Computed values

otherwise H-covered Si(001)-2×1, with one C atom in the nearest like top site that isn't bonded to the site, reaction Cl* + H* → HCl(g) (recombinative desorption) at the two atoms of one dimer (Si-Cl and Si-H), 2.36 nm² cell | r2SCAN+rVV10 (remark: the saddle may be that of another motion) | zero-point energy difference between transition state and initial state -0.06 eV
α-cristobalite SiO2(101) with single silanols (one OH per surface Si) at 4.9 per nm², reaction O-ZrCl3* + H2O → O-ZrCl2(OH)* + HCl (co-reactant's ligand exchange; following O-H* + ZrCl4 → O-ZrCl3* + HCl; the grafted Zr is bonded to one O and one OH of the surface), 1.63 nm² cell | r2SCAN+rVV10 | ZPE shift of the forward reaction barrier, from the adsorbed state -0.14 eV | ΔZPE of the transition state relative to the separated reactants -0.04 eV | ZPE correction to the adsorption energy of the unreacted adsorbed state 0.11 eV | ZPE contribution to the overall reaction energy, with reactants and products both at infinite separation -0.08 eV